tetragonal bismuth arsenate in I4₁/amd, no. 141; AM05; CBM effective mass: 1.64 m_e
tetragonal Hf₄ZrFe₅ in P4/mmm, no. 123; MACE-MPA-0 (machine-learned potential); second-order elastic constant C44: 67.80 GPa; Hill-averaged Poisson ratio: 0.271; polycrystalline longitudinal sound velocity: 4.639 km/s; transverse acoustic velocity vT in polycrystalline form: 2.601 km/s; elastic Debye temperature θD: 345.6 K
tetragonal BeMg₃S₄ in I4̄2m, no. 121; DFT (LDA); calculated E_gap: 3.34 eV
monoclinic Ta₂Co₇ in C2/m, no. 12; optB88-vdW; electronic density of states near the Fermi level (within about 0.2 eV): 1.305 states/eV per atom; spin polarization near EF: -51.51 %; maximum local spin moment: 1.034 μB
monoclinic C₃₄H₂₄O₂ in C2/c, no. 15; rVV10; B0: 12 GPa
Zr3Ni3Ge2Si in P-62m; MACE-MPA-0 (machine-learned potential); ΔEf: -0.77 eV atom⁻¹
rhombohedral Fe₆InSi in R3̄m, no. 166, spins ferromagnetic; DFT (r2SCAN); magnetization M: 1.78 Bohr magnetons per atom
cubic AuGeSb in F4̄3m, no. 216; DFT (r2SCAN); mass density: 9.259 g cm⁻³; average nearest-neighbour interatomic distance: 2.835 angstrom; length of lattice vector a: 6.548 angstrom; mean bond length between the Ge site and its 4 nearest neighbours: 2.835 angstrom
Ir4P4Se3S in R3; HSEsol; CBM effective mass: 0.59 m_e
tetragonal CHN in I4mm, at 2 GPa; HSE06+BSE; lowest direct exciton binding energy: 3.568 eV; lowest dipole-allowed exciton energy: 5.589 eV; n at 589 nm including e–h interaction: 1.709
Sb2Ga2SSe5 in P-3m1; HSE12; calculated E_gap: 0.00 eV
orthorhombic lithium ruthenate in Immm, no. 71; SOGGA11; electronic density of states near the Fermi level (within about 0.4 eV): 0.516 states/eV per atom; spin polarization near EF: -7.78 %; maximum local spin moment: 0.757 μB
rhombohedral Ag₅HF₄ in R3̄m, no. 166; DFT (PBEsol); ΔEf: -0.70 eV atom⁻¹
tetragonal Au₅GaP in P4/mmm, no. 123; SCAN+rVV10; electronic density of states near the Fermi level (within about 0.2 eV): 0.327 states/eV per atom
hexagonal Mo₃InC₂ in P6₃/mmc, no. 194; TPSS (remark: doubtful: it includes the strain energy of another functional's geometry); ΔEf: -0.01 eV atom⁻¹
MgHg3Se2Te2 in P3m1; B3LYP; calculated E_gap: 0.32 eV
Ca2HfS2Se2 in I4/mmm; N12-SX; calculated minimum direct band gap: 1.183 eV
cubic VWMoMn in P4̄3m, no. 215; MACE-MPA-0 (machine-learned potential); G_VRH: 97.57 GPa; polycrystalline Young's modulus (Hill): 260.7 GPa; highest Γ-point phonon frequency of the simulation cell: 272.1 1/cm; relative energy vs. F4̄3m ordering: 5.447 meV atom⁻¹; Hill-averaged Poisson ratio: 0.336; polycrystalline longitudinal sound velocity: 5.927 km/s
NaAgCdSeS in P3m1, +1.5% uniaxial strain along [1-100]; DFT (r2SCAN); length of lattice vector a: 4.344 angstrom; c-axis length: 14.22 angstrom; mass density: 5.119 g cm⁻³; average nearest-neighbour interatomic distance: 2.682 angstrom; min. Ag–1NN distance: 2.540 angstrom; maximum distance from Ag to its first-shell neighbors: 3.153 angstrom
Hf2Cu2SnSiAs2 in P-4m2; DFT (r2SCAN); mass density: 9.549 g cm⁻³; average nearest-neighbour interatomic distance: 2.622 angstrom; length of lattice vector a: 3.751 angstrom; c-axis length: 9.648 angstrom; mean bond length between the Sn site and its 8 nearest neighbours: 2.788 angstrom
V4Pd in Fmmm, at 12 GPa; DFT (r2SCAN); electronic density of states near the Fermi level (within about 0.2 eV): 1.108 states/eV per atom
orthorhombic PdAgCuO₄ in Imma, no. 74; DFT (r2SCAN); volume: 11.8 Å^3/atom
tetragonal SrCuF₄ in I4/mcm, no. 140; hybrid DFT (HSE06); maximum local spin moment: 0.806 μB
triclinic In₆PAs₂Sb₃ in P1, no. 1; PET-MAD-S 1.6 (machine-learned potential); B0: 50 GPa
cubic Tl₄MoS₄ in P4̄3m, no. 215; AM05; calculated E_gap: 0.00 eV
trigonal SnW₂O₈ in P3̄m1, no. 164; r²SCAN0; calculated E_gap: 6.90 eV
triclinic MnC₁₈N₅H₁₆O₄ in P1̄, no. 2, +3% uniaxial strain along [001]; PBEsol+DMFT; long-time d-shell moment in the paramagnet (maximum over sites): 3.851 μB; largest equal-time local magnetic moment of any d shell: 3.945 μB
tetragonal Ba₂Pt₃CuSn₄ in P4̄m2, no. 115, +4.5% uniaxial strain along [001]; HISS+SOC; calculated E_gap: 0.00 eV
monoclinic C₂H₆Zn in P2₁/c, no. 14, at 2 GPa; HSE12 (remark: doubtful); hole effective mass (harmonic mean over directions): 1.869 m_e
trigonal Ga₂Al₄N₅P in P3m1, no. 156; vdW-DF; electronic density of states near the Fermi level (within about 0.4 eV): 0.047 states/eV per atom
trigonal Cd₄HgZnS₆ in P3m1, no. 156, on the lattice of Cd4HgZnSe6; PET-OMAD-S (machine-learned potential); second-order elastic constant C44: 17.91 GPa; Hill-averaged Poisson ratio: 0.255; polycrystalline longitudinal sound velocity: 3.550 km/s; transverse acoustic velocity vT in polycrystalline form: 2.037 km/s; elastic Debye temperature θD: 223.8 K
Cd2Sn2SiO8 in C2/m, at 5 GPa; DFT (PBEsol); volume: 12.3 Å^3/atom